DFT results

(411) Nb$_5$Ga$_3$ surface in I4/mcm
functional: r2SCAN
surface formation energy: 2.29 J m-2

(10-2) ordered Hf$_{0.5}$Zr$_{0.5}$O$_2$ surface in P2$_1$
functional: r2SCAN
surface formation energy: 1.50 J m-2

(100) orthorhombic lanthanum scandate surface in Pnma
functional: r2SCAN
surface formation energy: 1.24 J m-2

(110) Pt$_3$Ge$_2$ surface in Cmcm
functional: r2SCAN
surface formation energy: 1.01 J m-2